First-principles data

Formula  System  Method  Shortest interfacial Sc–Si bond, adsorbate Sc to surface Si [Å]  Shortest adsorbate-surface Sc-Sc bond length [Å]  Shortest interfacial N–Sc bond, adsorbate N to surface Sc [Å]  Length of the Sc–N bond in the adsorbed state [Å]  Longest C–N bond in the adsorbed species [Å]  Longest Sc–C bond in the adsorbed species [Å]
Sc(Me-amd)Cp adsorbed on Sc/Si-terminated ScSi(010) (axes c < a < b)  Me-amd: N,N'-dimethylacetamidinate  rev-vdW-DF2  2.59  3.27  2.22  2.28  1.46  2.47